DFT results

Within WC, PbGa$_3$Co$_4$ (P4/mmm, no. 123) is found to have a density of states within about 0.2 eV of the Fermi energy of 0.613 states/eV per atom, a degree of spin polarisation around E$_F$ of 1.40 %, a max. atomic spin moment m$_s$ of 0.499 μB, a magnetocrystalline anisotropy energy (positive for an easy axis) of -0.035 meV atom⁻¹, a magnetocrystalline anisotropy energy per unit volume (positive values favor an easy axis) of -0.437 MJ/m³ and an orbital contribution to the magnetic moment of the most magnetic element of 0.027 μB.
Within r2SCAN, Cd4S3Se (Pmc21) is found to have a ΔE relative to the Pmn21 configuration of 0.262 meV atom⁻¹.
AuMgSb (P6$_3$/mmc, no. 194) was studied in revTPSS, where its computed E$_g$ equals 0.00 eV.
Within r2SCAN, Cu4ScInAl2S4Se4 (C2) (-2% biaxial strain in the (100) plane) is found to have a conduction-band effective mass of 0.23 mₑ.
Within PET-OMat-S (machine-learned potential), AlCuIr$_2$ (P4/mmm, no. 123) (remark: without LO-TO splitting) is found to have a highest optical phonon frequency at Γ of 308 cm-1.
HgCdCu$_4$Br$_8$ (Amm2, no. 38) was studied in revTPSS, where its computed E$_g$ equals 0.33 eV.
Pb$_4$Fe$_4$LaCa (P4/mmm, no. 123) was studied in PBEsol, where its average volume per atom equals 22.0 Å³/atom.
Zn$_4$Cd$_2$S$_5$Te (P3, no. 143) was studied in PBEsol, where its enthalpy of formation equals -0.68 eV per atom.
Within PBEsol, Pt3ZnPbSb (P1) is found to have a computed E$_g$ of 0.00 eV.
Hf2MnAu9 (P4/mmm) was studied in PBEsol, where its degree of spin polarisation around E$_F$ equals -16.74 % and its max. atomic spin moment m$_s$ equals 4.240 μB.
LaCu7O12 (Im-3) was studied in MACE-MPA-0 (machine-learned potential), where its enthalpy of formation equals -1.01 eV per atom.
Ga$_4$CuPd$_3$La$_2$ (P-4m2, no. 115) (uniaxial strain ε = -1.6% along [100]) was studied in PET-OMAD-S (machine-learned potential), where its average volume per atom equals 18.8 Å³/atom.